DFT results

When the (001) surface of PdAuSn6Bi2 (space group P2) (11.7 Å film) is calculated with r2SCAN meta-GGA (remark: doubtful: it includes the strain energy of another functional's geometry), the surface energy σ is 0.38 J/m². When the (10-10) surface of PtTe (space group P63/mmc) (14.6 Å film) is calculated with GGA-PBE (remark: doubtful: it includes the strain energy of another functional's geometry), the surface energy σ is 0.32 J/m². We ran vdW-DF on the (110) surface of rock-salt MgSe (space group Fm-3m) (9.7 Å film) and found that its surface energy σ is 0.82 J/m². When the HfVSi4 (010) surface (space group Amm2) (thickness t = 8.9 Å) is calculated with PET-OMat-S (machine-learned potential), the surface energy σ is 1.68 J/m².